Calculated properties

Si3N4/Si(001) interface, Si atom (bonded to 1 H at 1.50 Å and 3 Si at 2.36 to 2.40 Å; bonded to the added H; 2.4 Å into the Si from the interface) at a Si vacancy with added 2 H (charge +1; spin moment 1 μB; 3.8 Å into the Si from the interface) in a stack
functional: HSE06
remark: one small model of the interface
ground-state intrinsic atomic orbital (IAO) charge on the silicon atom: -0.03 e

C2H2* → 2 CH* on B-precovered Ir(111) (23.3 B/nm²), surface cell area 1.03 nm²
functional: RPBE//rev-vdW-DF2
remark: the saddle has no imaginary mode on a rigid slab; the surface itself rearranges; the layer rearranges into a higher form than its reference, and a lower one may exist; the search may have missed a lower arrangement of the layer; the clean surface's value is doubtful
ETS(covered) − ETS(clean), both relative to the gas phase: -0.22 eV

(101) surface of α-cristobalite SiO2 with a surface NH2 density of 4.9 nm⁻², reaction N-H* + Zr(NMe2)4 → N-Zr(NMe2)3* + HNMe2 (first ligand exchange), 1.63 nm² surface cell
functional: r²SCAN+rVV10
remark: this method missed its lab check on barriers; the surface is metastable, as it has a lower form
activation energy from the adsorbed state: 0.44 eV
transition state energy with respect to the isolated reactants: -0.53 eV
ΔE‡_rev (adsorbed products): 0.90 eV
overall activation energy, largest rise from any state to a later one, with desorption included: 1.04 eV

baddeleyite-type HfO2, iron at an interstitial site, charge +3, spin 3/2, about Ci symmetry, nucleus: Fe with 4 O at 1.81 to 1.85 Å and 2 Hf at 2.58 to 2.59 Å, part of the defect and with the most spin
functional: HSE06
remark: transition-metal guests' couplings missed their lab check; the orbital term is left out, and may be large
isotropic component of the ⁵⁷Fe A tensor: 1.42 MHz
axial component T of the ⁵⁷Fe hyperfine tensor (A∥ = a_iso + 2T): -5.61 MHz

In-Ga-Zn oxide (amorphous, 2:1:2 metal atomic ratio), O atom (neighbours Zn at 1.95 Å (which has 4 O), Zn at 2.09 Å (4 O), In at 2.15 Å (5 O), Zn at 2.16 Å (4 O); 2.66 Å from the defect) at interstitial H (charge 0; as H on metal; nearest metals Zn at 1.7 Å, Ga at 3.0 Å, Zn at 3.4 Å, In at 3.4 Å and In at 3.5 Å)
functional: LAK on r²SCAN geometries
remark: a learned potential made the glass; the structure isn't a minimum in HSE06; this form is never the stable one in HSE06
atomic s spin population ρs in the PAW sphere: 0.006 electrons
p-projected spin density integrated over the atomic PAW sphere: 0.104 electrons

gaseous Si(NH2)(NMe2)2⁻, singlet, anion of: amidobis(dimethylamido)silicon
functional: ωB97X-D3(BJ)
zero-point energy: 5.158 eV

non-crystalline In-Ga oxide of metal composition In:Ga = 1:1, In atom (bonded to 6 O; 3.88 Å from the defect) at an O vacancy holding two H (charge 0; as two H on metals; the missing O was bonded to 1 In and 2 Ga; nearest metals Ga at 1.8 Å, In at 2.1 Å, Ga at 2.9 Å, Ga at 3.0 Å and Ga at 3.3 Å)
functional: r2SCAN
remark: such values missed their lab check, which had only other elements; a learned potential made the glass; includes a lasting rearrangement of the glass
indium-115 quadrupolar coupling C_Q: -240 MHz
EFG tensor asymmetry: 0.29

hexagonal Al3Ir in P63/mmc, native aluminum interstitial, Al-Al split interstitial at an Al site, axis close to ⟨110⟩
functional: r2SCAN
remark: the crystal distorts easily, so it may depend on the cell
point-defect relaxation volume from a 144-site supercell calculation: 13.4 Å³

Mo(OH)Cl4* → MoCl4* + OH* on the Mo/N-terminated β-Mo2N(001) surface
functional: harmonic transition-state theory on r²SCAN+rVV10//rev-vdW-DF2
remark: the same calculation in rev-vdW-DF2 missed its lab check on barriers; may include the slab's own magnetism
log10 of the forward rate constant in s⁻¹ at 200 °C: 2.8
log10 of the forward rate constant in s⁻¹ at 300 °C: 4.6
log10 of the forward rate constant in s⁻¹ at 400 °C: 5.9
common logarithm of the rate constant of the back reaction in s⁻¹ per site, at 300 °C and unit coverages: 0.8

the gas-phase dissociative ionization e⁻ + Al(PH3) → Al⁺ + PH3 + 2 e⁻
functional: B2GP-PLYP-D3(BJ)//ωB97X-D3(BJ)
remark: not checked against measurements
thermodynamic threshold (T = 0 K): 6.19 eV

H on O's site in a stack of monoclinic HfO2(001) between TiN(111) electrodes, distance to the outermost electrode plane 2.0 Å, interface 1, neighbours: 2 Hf, 1 Ti, sheet density 6.3×10¹³ cm⁻²
functional: PBEsol
remark: one site in one model; not checked against measurements
formation energy with the electron reservoir at the electrode Fermi level and H2 and O2 molecules as the atomic reservoirs: 4.78 eV

cubic Mo in Im-3m, substitutional Sb (Mo site) at the 1/2⟨111⟩ dislocation of edge character, Burgers vector b = 1/2⟨111⟩, ξ = ⟨112⟩, glide on (110), linear defect density of 1 per 7.7 Å
functional: PBEsol
remark: the same calculation in r2SCAN missed its lab check in other metals
binding energy to the dislocation (positive = attractive): 1.18 eV

freestanding MgO thin film with (210) surfaces and 16 cation layers derived from the Fm-3m rocksalt structure, 2×1 slab, coverage of 4 H2O per 39 Å² on each face
functional: r²SCAN on r²SCAN+rVV10 geometries
remark: not checked against measurements; sensitive to the arrangement of H
unsigned vacuum potential jump ΔV_vac between opposite faces: 0.00 eV

gaseous Al(CH3O)I2, 10 Pa in a N2 background of 100 Pa
functional: unimolecular rate theory on PBE0-D3(BJ)
remark: the same calculation in ωB97M-V missed its lab check on main-group rates
log10 of the total rate of unimolecular breakdown in one step, in s⁻¹, at 100 °C: -13.4
log10 of the total rate of unimolecular breakdown in one step, in s⁻¹, at 200 °C: -7.5
log10 of the total rate of unimolecular breakdown in one step, in s⁻¹, at 300 °C: -3.9
log10 of the total rate of unimolecular breakdown in one step, in s⁻¹, at 400 °C: -1.4
temperature at which the total single-step unimolecular decomposition rate constant reaches 0.01 s⁻¹: 370 °C

amorphous InGaZnO4 bearing 6.9 OH groups per square nanometer, O atom (bonded to Ru; one of 4 alike) of intact adsorbed RuO4, adsorption density 0.86 nm⁻²
functional: r²SCAN+rVV10
remark: one small patch, and a learned potential made the glass; the surface is metastable, as it has a lower form
r(O-Ru): 1.69 Å
height h above the top non-H atom of the adsorbate-free slab: 0.7 Å

[Ni(NO2)(H2O)4]+ in aqueous media, distorted octahedral, triplet, ligand bound by 2 O; ligand, in any protonation state: nitrite
functional: ωB97M-V/SMD//B3LYP-D4 with no outer waters
Wiberg index of the nickel–oxygen bond to the ligand: 0.19
smallest Ni–O(water) Wiberg bond index (WBI): 0.16
greatest Ni–Ow Wiberg index among the water ligands: 0.17

gas-phase dissociative electron attachment e⁻ + C5Me5H → C10H15⁻ (SMILES [CH2]C1=C(C)C(C)C(C)=C1C) + H, parent molecule: pentamethylcyclopentadiene
functional: ωB97M-V//ωB97X-D3(BJ)
remark: not checked against measurements
thermodynamic threshold (T = 0 K): 3.16 eV

polar orthorhombic (Pca21) HfO2 with Ba on 3.12% of the cation sites and compensating vacancies on 1.56% of the O sites, (111) film at +3% biaxial strain, one quasi-random Hf31BaO63 cell, single domain, axis 1 the long one and 3 along the polarization as counted from fluorite
functional: r²SCAN+rVV10
remark: not checked against measurements
elastic stiffness constant C44: 78 GPa
elastic stiffness constant C55: 45 GPa
elastic stiffness constant C66: 93 GPa

tetragonal TiTaN2 in I41/amd, diffusion of interstitial nickel, alloy with ordered site occupancies
functional: r2SCAN
Q_Bader(Ni), lowest-energy state: 0.27 e
magnetic moment of Ni in the lowest-energy state: 0.0 Bohr magnetons
ground-state relaxation volume: 16.5 Å³
shortest Ni–N interatomic distance in the most stable configuration: 1.88 Å
shortest Ni–Ti interatomic distance in the most stable configuration: 2.16 Å
shortest Ni–Ta interatomic distance in the most stable configuration: 2.35 Å

AlB2-type NbB2, r2SCAN-optimized geometry
functional: r²SCAN + spin-orbit coupling
ρλ along the a axis at constant λ: 6.15 ×10⁻¹⁶ Ω m²
ρλ along the c axis at constant λ: 5.88 ×10⁻¹⁶ Ω m²
ρλ (constant λ, from direction-averaged σ): 6.06 ×10⁻¹⁶ Ω m²

reaction CH3C(O)CHCHCHCH* + O* → CH3C(O)CHCHCHC* + OH* on the Ru(0001) surface
functional: harmonic transition-state theory on rev-vdW-DF2
remark: this method missed its lab check on barriers; close to its periodic image, so may depend on the cell's size
log10 k_fwd (s⁻¹ per site, unit coverages) at 200 °C: -0.9
log10 k_fwd (s⁻¹ per site, unit coverages) at 300 °C: 1.6
log10 k_fwd (s⁻¹ per site, unit coverages) at 400 °C: 3.4
common logarithm of the rate constant of the back reaction in s⁻¹ per site, at 300 °C and unit coverages: 5.2

cleavage of the Si–Si bond in the Si cluster model SiH2(OH)-SiF3 by aqueous HF2⁻, associative pathway, 3 additional explicit waters, etchant concentration 1 mol/L
functional: ωB97M-V/SMD//B3LYP-D4
remark: this method missed its lab check
Gibbs free energy barrier at 25 °C (largest rise from the reactants or any preceding minimum): 22.1 kJ mol⁻¹
log10(k_Eyring/s⁻¹) per bond at 25 °C with 1 mol/L etchant: 8.9
Eyring log(k2/M⁻¹ s⁻¹) per bond at 25 °C and infinite dilution: 8.9

perovskite-phase SrTiO3 with Zr occupying 1 of the Ti sites in 4 formula units, (111)-oriented film under 0% biaxial strain, space group P1
functional: DD-PBE0 on r²SCAN+rVV10 geometries
remark: not checked against measurements; for one orientation of the dopants
calculated Eg: 3.85 eV

amorphous Si3N4 with 4.3 NH2 and 4.3 NH per nm², reaction N-H* + Ru(tmm)(CO)3 → N-Ru(CO)3(tmm·H)* (Ru(tmm)(CO)3 = tricarbonyl(trimethylenemethane)ruthenium) at a full inhibitor layer of acetylacetone (enol) (bound by Hacac + NH2* → C5H7O2* + NH3; 3.4 per nm²), less one molecule per cell,, 1.16 nm² cell
functional: optB88-vdW//r²SCAN+rVV10
remark: not checked against measurements; its edge-sharing tetrahedra may be unusually reactive; one patch of a glass that a learned potential made; other bonds change too; the slab has a lower form
reaction energy to the adsorbed products, relative to the separated reactants: 0.63 eV

amorphous TiO2 with 4.1 OH per nm², reaction C4H12NOSi* + H* → C4H13NOSi at a full inhibitor layer of bis(dimethylamino)dimethylsilane (bound by SiMe2(NMe2)2 + H* → SiC4H12N* + C2H7N; 2.0 per nm²), 1.46 nm² cell
functional: transition-state theory on rev-vdW-DF2//r²SCAN+rVV10
remark: r2SCAN+rVV10 missed its lab check on layers' densities and losses; one patch of a glass that a learned potential made
Ea for desorption of the gaseous product (Arrhenius, 250 °C): 1.07 eV
lg(k_des/s⁻¹) for gaseous product desorption, T = 250 °C: 9.9

CH3C(CH3)NC(CH3)(O)O adsorbed on the Cu (111) facet
functional: optB88-vdW//rev-vdW-DF2
remark: the same calculation in rev-vdW-DF2 missed its lab check
reaction energy of formation from gaseous CH4, NH3, H2O and H2: 5.26 eV

the reaction SiHOCH3* → CH3O* + SiH* on Si-terminated TaSi2(10-12)
functional: r²SCAN+rVV10//rev-vdW-DF2
remark: the same calculation in rev-vdW-DF2 missed its lab check; the surface itself rearranges
forward barrier Ea,fwd, referenced to the adsorbed reactant: 0.19 eV

(0001)-oriented AlN whose top aluminum layer is 75% NH2-capped and 25% NH3-capped, etch step *Al + *NH2 + HF(g) + H2O(g) → *Al-F + H2O(g) + NH3(g) (HF turning NH2 into NH3, with H2O as the proton's relay), 1.00 nm² surface cell
functional: r²SCAN+rVV10
remark: the polar slab has an unscreened field
zero-point correction to the activation barrier (from an intermediate): 0.03 eV
ΔE_ZPE of the transition state vs. separated reactants: 0.27 eV
ZPVE correction to ΔE_coads of the two molecules in the pre-reaction state: 0.18 eV
ZPE correction to the reaction energy (separated reactants → separated products): 0.01 eV

zinc-blende CdS in F-43m, C on S's site, with the pure elements as reservoirs
functional: r²SCAN with HSE06 band edges
remark: not checked against measurements
formation energy with the Fermi level at midgap: 6.58 eV
favoured charge state with the Fermi energy at the middle of the band gap: 0.00 e

Si-terminated C11b WSi2(101) with a flat, clean surface, cut with its top layer 0.99 Å above the next (W) layer, primitive surface cell
functional: PBEsol + Boltzmann transport
remark: the same calculation in r2SCAN missed its lab check on pure metals
drift-momentum loss fraction 1 − p on electron scattering (specular = 0): 0.496
resistivity size-effect coefficient per surface, Δρ × t, thick-film limit, average over current directions: 47.16 μΩ cm nm
(ρ_film − ρ0)·t/2 for a thick film with two identical surfaces, j ∥ [010]: 5.79 μΩ cm nm
(ρ_film − ρ0)·t/2 for a thick film with two identical surfaces, j ∥ [10-1]: 87.91 μΩ cm nm
non-specularity 1 − p of electron scattering, unrelaxed geometry (0 if specular): 0.489
thickness-normalised excess resistivity Δρ·d for one surface of a thick film, 100% diffuse scattering: 95.17 μΩ cm nm

neutral Zn atom interacting with a neutral Kr atom in vacuum, sign convention: + for a positive Kr end, state: lowest found
functional: scalar-relativistic r²SCAN
dipole moment function μ(R) at R = 0.6 Å: 2.52 D
dipole moment function μ(R) at R = 0.7 Å: 1.42 D
dipole moment function μ(R) at R = 0.8 Å: 2.08 D
dipole moment function μ(R) at R = 0.9 Å: 2.94 D
dipole moment function μ(R) at R = 1 Å: 3.59 D
dipole moment function μ(R) at R = 1.1 Å: 4.08 D

gaseous HfEt(NMe2)2, name: bis(dimethylamido)(ethyl)hafnium
functional: binary-encounter-Bethe (BEB) theory on Hartree-Fock orbitals with an ωB97M-V threshold
remark: not checked against measurements; Hartree-Fock's electronic state may differ from DFT's
Maxwellian-averaged ionization rate coefficient at an electron temperature of 2 eV: 2.1e-15 m³/s
Maxwellian-averaged ionization rate coefficient at an electron temperature of 3 eV: 9.6e-15 m³/s
Maxwellian-averaged ionization rate coefficient at an electron temperature of 5 eV: 4.5e-14 m³/s
Maxwellian-averaged ionization rate coefficient at an electron temperature of 10 eV: 2e-13 m³/s